Computed values

r2SCAN predicts that Bi2Sn2Sr [R-3m] has an enthalpy of formation of -0.36 eV/atom.
HSE06 predicts that CsBC5 [P-6m2] has a net spin moment of 0.00 μB per atom.